First-principles data

[PBEsol] ordered In0.25Ga0.75As0.375P0.125Sb0.5 (Fmm2): energy of mixing ΔE_mix (reference states: InGa3P2Sb2 and InGa3As2Sb2, both in space group P-4m2) = 0.262 meV atom⁻¹